Calculated properties

| Formula | Space group | Method | Result |
|---|---|---|---|
| LaRuRhSi2 | I-4m2, no. 119 | r2SCAN meta-GGA | compression modulus 131 GPa |
| KSn(C2O4)F | P21/c | r2SCAN+rVV10 | main component V_zz of the EFG tensor at K 1.97 ×10²¹ V/m²; (V_xx − V_yy)/V_zz at the K site 0.64; magnitude of C_Q(K) 2.88 MHz; max. NQR freq. (K) 1.53 MHz; main component V_zz of the EFG tensor at Sn -24.9 ×10²¹ V/m²; (V_xx − V_yy)/V_zz at the Sn site 0.34 |
| Na2Ni3O5 | P-1, no. 2 | r2SCAN+U | volume 9.6 Å³/atom |
| PbBeCrF6 | P1, no. 1 | r2SCAN+U | unsigned on-site spin magnetic moment (Cr, w/ SOC) 3.06 μ_B |